Calculated properties

HSE06+TS (on r2SCAN+D4's structures) run on Nb3Te2 (space group I4/mmm, No. 139), scheme: MBD-FI, parts: layers finished: HSE06+TS exfoliation energy = 57.77 meV/Å²
PBEsol run on B20 GeRu finished: density = 10.24 g cm⁻³, signed distance to the hull of all other phases (positive above) = 11 meV atom⁻¹
r2SCAN run on CdMg2S3 (310) surface (space group Cmc2_1, No. 36) finished: surface energy = 0.56 J/m2
band alignment (HSE06, as a correction to r2SCAN) run on Ca2Sb2O7 (space group Imma), (110) surface finished: conduction-band discontinuity ΔEC with respect to GaN (HSE06 hybrid functional) = -0.94 eV, valence-band discontinuity ΔEv seen by holes from GaN (HSE06 hybrid functional) = 1.60 eV, lower of the electron and hole barriers from GaN (HSE06, most stable facet) = -0.94 eV